Computed values

* AlN (aluminum nitride) [P63mc], WZ, [2-1-10] compression, other σ_ij = 0: r²SCAN length of the most stretched Al–N bond at 0% compressive strain 1.887 Å, length of the most stretched Al–N bond at 0.8% compressive strain 1.886 Å, length of the most stretched Al–N bond at 2% compressive strain 1.884 Å, length of the most stretched Al–N bond at 4% compressive strain 1.881 Å, length of the most stretched Al–N bond at 6% compressive strain 1.877 Å, length of the most stretched Al–N bond at 8% compressive strain 1.873 Å